Simulation summary

[scalar-relativistic r2SCAN] an isolated pair of neutral Li and Pd atoms, lowest electronic state found: highest occupied orbital energy (1.4 Å apart) = -4.08 eV, highest occupied orbital energy (1.5 Å apart) = -4.12 eV, highest occupied orbital energy (1.6 Å apart) = -4.15 eV, highest occupied orbital energy (1.8 Å apart) = -4.13 eV
[scalar-relativistic r2SCAN] K–W pair (neutral atoms, isolated), most stable electronic state found: highest occupied orbital energy (0.3 Å apart) = -5.86 eV, highest occupied orbital energy (0.35 Å apart) = -5.62 eV, highest occupied orbital energy (0.4 Å apart) = -5.27 eV, highest occupied orbital energy (0.45 Å apart) = -5.23 eV, highest occupied orbital energy (0.5 Å apart) = -5.34 eV, highest occupied orbital energy (0.6 Å apart) = -5.72 eV
[scalar-relativistic r2SCAN] Ne–K pair (neutral atoms, isolated), most stable electronic state found: highest occupied orbital energy (0.9 Å apart) = -2.60 eV, highest occupied orbital energy (1 Å apart) = -2.57 eV, highest occupied orbital energy (1.1 Å apart) = -2.55 eV, highest occupied orbital energy (1.2 Å apart) = -2.50 eV, highest occupied orbital energy (1.3 Å apart) = -2.46 eV, highest occupied orbital energy (1.4 Å apart) = -2.43 eV
[scalar-relativistic r2SCAN] Cd–La pair (neutral atoms, isolated), most stable electronic state found: highest occupied orbital energy (0.8 Å apart) = -3.41 eV, highest occupied orbital energy (0.9 Å apart) = -2.75 eV, highest occupied orbital energy (1 Å apart) = -2.61 eV, highest occupied orbital energy (1.1 Å apart) = -2.68 eV, highest occupied orbital energy (1.2 Å apart) = -2.85 eV, highest occupied orbital energy (1.3 Å apart) = -2.92 eV